According to PBE+D3(BJ), a neutral native niobium interstitial in niobium tungsten molybdenum sulfide (NbW2MoS8) (P-6m2, no. 187) (vs. pure elements, 36 atoms/cell) has a defect formation energy of 1.3 eV.
At the PBE+D3 level, a two-dimensional (2D) nanosheet of S3Sb2 shows a mean electron mass of 0.21 m_e.
According to PBE0@PBE, t-O2Zr has a computed band gap of 6.8 eV. Experiment gives it a band gap of 5.8 eV (tetragonal).
According to LAK, the (11-20) facet of ordered In0.8Ga0.2As0.8Sb0.2 (R3m, no. 160) (8.6 Å thick film) (remark: doubtful: it includes the strain energy of another functional's geometry) has a surface energy of 0.5 J/m2.